Computed values

A B-on-O substitution (B_O) in anatase titanium dioxide (space group #141) (μ_i = μ_i(pure element) for every species) was studied in r²SCAN with HSE06 band edges (remark: an unsure finite-size correction; not checked against measurements), where its formation energy (E_F = E_g/2) equals -3.33 eV and its most stable charge state with the Fermi level at midgap equals 5 e.

Within r²SCAN with HSE06 band edges, Sr on Ge's site in GeSi3 (space group P-4m2) (an ordered alloy, with the pure elements as reservoirs) (remark: not converged with the cell's size; not checked against measurements) is found to have a formation energy (E_F = E_g/2) of 3.20 eV and a most stable charge state with the Fermi level at midgap of 0.00 e.

H on S's site in 2H-WS2 (space group P63/mmc) (with the pure elements as reservoirs) was studied in HSE06 (remark: not checked against measurements), where its formation energy (E_F = E_g/2) equals 2.95 eV, its most stable charge state with the Fermi level at midgap equals 0.00 e, its formation energy at the VBM for charge state +1 equals 2.71 eV, its formation energy at the VBM for charge state 0 equals 2.95 eV and its formation energy at the VBM for charge state -1 equals 3.91 eV.

Interstitial O in zinc-blende ZnSe (space group F-43m) (with the pure elements as reservoirs) was studied in r²SCAN with HSE06 band edges (remark: a lower state may be missing; not checked against measurements), where its formation energy (E_F = E_g/2) equals 0.28 eV and its most stable charge state with the Fermi level at midgap equals 0.00 e.

Within HSE06, an interstitial Ni atom (Ni_i) in C40 molybdenum disilicide (μ_i = μ_i(pure element) for every species) (remark: an unsure finite-size correction; a lower state may be missing; a hybrid suits this metal reservoir poorly; not checked against measurements) is found to have a formation energy (E_F = E_g/2) of 1.82 eV, a most stable charge state with the Fermi level at midgap of 0.00 e and a formation energy at the VBM for charge state 0 of 1.82 eV.

Fe on Al's site in YAl3N4 (space group Cm) (an ordered alloy, on the 2a site with 4 N neighbours at a mean 1.96 Å, with the pure elements as reservoirs) was studied in rev-vdW-DF2 with HSE06 band edges (remark: not checked against measurements), where its formation energy (E_F = E_g/2) equals 3.29 eV and its most stable charge state with the Fermi level at midgap equals 0.00 e.

Within HSE06, a Fe-on-B substitution (Fe_B) in cubic boron arsenide (μ_i = μ_i(pure element) for every species) (remark: a hybrid suits this metal reservoir poorly; not checked against measurements) is found to have a formation energy (E_F = E_g/2) of 2.77 eV, a most stable charge state with the Fermi level at midgap of -1 e, a formation energy at the VBM for charge state +1 of 2.54 eV, a formation energy at the VBM for charge state 0 of 2.80 eV and a formation energy at the VBM for charge state -1 of 3.68 eV.

Within r²SCAN with HSE06 band edges, Pt on a lattice site (Pt_Si) in c-silicon (μ_i = μ_i(pure element) for every species) (remark: not converged with the cell's size; not checked against measurements) is found to have a formation energy (E_F = E_g/2) of 0.39 eV and a most stable charge state with the Fermi level at midgap of 0.00 e.

Within HSE06, a Zn-on-W substitution (Zn_W) in 2H-tungsten diselenide (space group #194) (μ_i = μ_i(pure element) for every species) (remark: a hybrid suits this metal reservoir poorly; not checked against measurements) is found to have a formation energy (E_F = E_g/2) of 3.96 eV, a most stable charge state with the Fermi level at midgap of -1 e, a formation energy at the VBM for charge state 0 of 4.38 eV, a formation energy at the VBM for charge state -1 of 4.71 eV and a formation energy at the VBM for charge state -2 of 5.87 eV.

Within HSE06, a Na-on-Cd substitution (Na_Cd) in wurtzite cadmium selenide (μ_i = μ_i(pure element) for every species) (remark: not checked against measurements) is found to have a formation energy (E_F = E_g/2) of 0.40 eV, a most stable charge state with the Fermi level at midgap of -1 e and a formation energy at the VBM for charge state -1 of 1.20 eV.

Au on Zn's site in wurtzite ZnO (space group P63mc) (with the pure elements as reservoirs) was studied in rev-vdW-DF2 with HSE06 band edges (remark: not checked against measurements), where its formation energy (E_F = E_g/2) equals 4.88 eV and its most stable charge state with the Fermi level at midgap equals 0.00 e.

Within HSE06, a Ce-on-B substitution (Ce_B) in h-boron nitride (space group #194) (μ_i = μ_i(pure element) for every species) (remark: a hybrid suits this metal reservoir poorly; not checked against measurements) is found to have a formation energy (E_F = E_g/2) of 3.55 eV, a most stable charge state with the Fermi level at midgap of 0.00 e, a formation energy at the VBM for charge state +1 of 1.36 eV, a formation energy at the VBM for charge state 0 of 3.55 eV, a formation energy at the VBM for charge state -1 of 8.47 eV and a formation energy at the VBM for charge state -2 of 13.94 eV.

A H-on-F substitution (H_F) in rhombohedral aluminum fluoride (μ_i = μ_i(pure element) for every species) was studied in HSE06 (remark: not checked against measurements), where its formation energy (E_F = E_g/2) equals 5.07 eV, its most stable charge state with the Fermi level at midgap equals 0.00 e, its formation energy at the VBM for charge state +2 equals -3.87 eV and its formation energy at the VBM for charge state 0 equals 5.07 eV.

An interstitial N atom (N_i) in CaF2 (calcium fluoride) (space group #225) (μ_i = μ_i(pure element) for every species) was studied in rev-vdW-DF2 with HSE06 band edges (remark: a lower state may be missing; not checked against measurements), where its formation energy (E_F = E_g/2) equals 6.82 eV and its most stable charge state with the Fermi level at midgap equals 0.00 e.

A Ge-on-In substitution (Ge_In) in hexagonal indium nitride (μ_i = μ_i(pure element) for every species) was studied in HSE06 (remark: an unsure finite-size correction; not checked against measurements), where its formation energy (E_F = E_g/2) equals -1.59 eV, its most stable charge state with the Fermi level at midgap equals 1 e and its formation energy at the VBM for charge state +1 equals -1.93 eV.

C on N's site in β-Si3N4 (space group P63/m) (on the 2c site with 3 Si neighbours at a mean 1.73 Å, with the pure elements as reservoirs) was studied in rev-vdW-DF2 with HSE06 band edges (remark: not checked against measurements), where its formation energy (E_F = E_g/2) equals 3.18 eV and its most stable charge state with the Fermi level at midgap equals -1 e.